{"compound": "(001)-oriented TaNiB surface", "space_group": "Cmcm", "system": "6.1 Å film", "method": "SG4", "surface energy [J/m^2]": 3.6}
{"compound": "(100)-oriented YTi2Rh2 surface", "space_group": "I4/mmm", "system": "6.3 Å film", "method": "r²SCAN+SOC", "remark": "doubtful: it includes the strain energy of another functional's geometry", "surface energy [J/m^2]": 1.8}
{"compound": "(100)-oriented RbKCaH4 surface", "space_group": "I4mm", "system": "11.0 Å film", "method": "LDA", "remark": "doubtful: it includes the strain energy of another functional's geometry", "surface energy [J/m^2]": 0.4}
{"compound": "Sn5STe4", "space_group": "R-3m", "system": "(11-20) surface, 6.6 Å film", "method": "PBEsol", "surface energy [J/m^2]": 0.4}
{"compound": "ZnAs2", "space_group": "P43212", "system": "(001) surface, 19.3 Å film", "method": "PBEsol+U", "remark": "doubtful: it includes the strain energy of another functional's geometry", "surface energy [J/m^2]": 0.4}
{"compound": "Ta2Pd4Au3", "space_group": "C2/m", "system": "(100) surface, 8.4 Å film", "method": "MACE-MPA-0 (machine-learned potential)", "surface energy [J/m^2]": 1.9}
{"compound": "Ti2NbRu3", "space_group": "P4/mmm", "system": "(101) surface, 8.7 Å film", "method": "r²SCAN+SOC", "remark": "doubtful: it includes the strain energy of another functional's geometry", "surface energy [J/m^2]": 2.9}
{"compound": "(100)-oriented AuIn8 surface", "space_group": "I4/mmm", "system": "9.8 Å film", "method": "PET-MAD-S 1.6 (machine-learned potential)", "surface energy [J/m^2]": 0.4}
{"compound": "(101)-oriented HfTi2Al4 surface", "space_group": "I4/mmm", "system": "16.6 Å film", "method": "HSE06", "remark": "doubtful: it includes the strain energy of another functional's geometry", "surface energy [J/m^2]": 1.9}
{"compound": "(110)-oriented Co2NiGa3 surface", "space_group": "P4/mmm", "system": "5.9 Å film", "method": "PBEsol", "surface energy [J/m^2]": 1.7}
{"compound": "MnCoGe", "space_group": "Pnma", "system": "(001) surface, 3.5 Å film", "method": "HSE06", "remark": "doubtful: it includes the strain energy of another functional's geometry", "surface energy [J/m^2]": 1.2}
{"compound": "(101)-oriented Nb5VW4 surface", "space_group": "P4/mmm", "system": "9.4 Å film", "method": "HSE06", "remark": "doubtful: it includes the strain energy of another functional's geometry", "surface energy [J/m^2]": 3.3}
{"compound": "(110)-oriented CdF2 surface", "space_group": "P42/mnm", "system": "14.5 Å film", "method": "SevenNet-0 (machine-learned potential)", "surface energy [J/m^2]": 0.4}
{"compound": "(110)-oriented Ba4CuZn surface", "space_group": "P4/mmm", "system": "11.3 Å film", "method": "mBEEF", "remark": "doubtful: it includes the strain energy of another functional's geometry", "surface energy [J/m^2]": 0.3}
{"compound": "(100)-oriented VCoGe surface", "space_group": "Pnma", "system": "8.9 Å film", "method": "r2SCAN", "surface energy [J/m^2]": 2.1}
{"compound": "(010)-oriented Sr2HfTe4 surface", "space_group": "Pbam", "system": "6.6 Å film", "method": "HSE06", "surface energy [J/m^2]": 0.5}
{"compound": "(010)-oriented Ge6TeSe5 surface", "space_group": "Cm", "system": "17.8 Å film", "method": "r2SCAN", "surface energy [J/m^2]": 0.3}
{"compound": "(100)-oriented FeCoPt2 surface", "space_group": "I4/mmm", "system": "9.4 Å film", "method": "LDA", "remark": "doubtful: it includes the strain energy of another functional's geometry", "surface energy [J/m^2]": 2.8}
{"compound": "(110)-oriented Pt5Pd3 surface", "space_group": "P4/mmm", "system": "9.8 Å film", "method": "PBEsol", "surface energy [J/m^2]": 2.2}
{"compound": "(100)-oriented TiRh5 surface", "space_group": "Cmmm", "system": "7.6 Å film", "method": "PBEsol", "surface energy [J/m^2]": 2.8}
{"compound": "(110)-oriented Co3CuAl2 surface", "space_group": "P4mm", "system": "3.9 Å film", "method": "PET-OMat-S (machine-learned potential)", "surface energy [J/m^2]": 1.7}
{"compound": "PtSnTe", "space_group": "Pca21", "system": "(100) surface, 9.7 Å film", "method": "r2SCAN", "surface energy [J/m^2]": 0.8}
{"compound": "(001)-oriented Y3Ag8 surface", "space_group": "C2/m", "system": "10.9 Å film", "method": "HSE06", "remark": "doubtful: it includes the strain energy of another functional's geometry", "surface energy [J/m^2]": 1.1}
{"compound": "(100)-oriented CoPt2Cu4 surface", "space_group": "Immm", "system": "5.3 Å film", "method": "r²SCAN+rVV10", "remark": "doubtful: it includes the strain energy of another functional's geometry", "surface energy [J/m^2]": 2.3}